Calculated properties

Calculations on TiRu2RhAl2 [Cmmm] (+1.2% uniaxial strain along [010]) with HSE (remark: without LO-TO splitting) yield a highest zone-center phonon of 339 cm⁻¹.

Calculations on CaPtGe [Imm2] with SevenNet-0 (machine-learned potential) (remark: without LO-TO splitting) yield a highest zone-center phonon of 194 cm⁻¹.

Calculations on Br₆CaNa₂Pb [R3, rhombohedral] with HSE (remark: without LO-TO splitting) yield a highest zone-center phonon of 180 cm⁻¹.

Calculations on GeO₈SiZn₄ [F-43m, cubic] with GGA-PBEsol (remark: without LO-TO splitting) yield a highest zone-center phonon of 771 cm⁻¹.

Calculations on VNi5 [P-62m] with PET-OMat-S (machine-learned potential) (remark: without LO-TO splitting) yield a highest zone-center phonon of 297 cm⁻¹.

Calculations on Nb2Co [I4/mcm] with PET-OMat-S (machine-learned potential) (remark: without LO-TO splitting) yield a highest zone-center phonon of 291 cm⁻¹.

Calculations on 1T-SiTe₂ (+2% uniaxial strain along [11-20]) with LDA (remark: without LO-TO splitting) yield a highest zone-center phonon of 302 cm⁻¹.

With GGA-PBEsol, we obtain for AgAl₂CuS₄ [I-42m, tetragonal] (remark: without LO-TO splitting) a highest zone-center phonon of 445 cm⁻¹.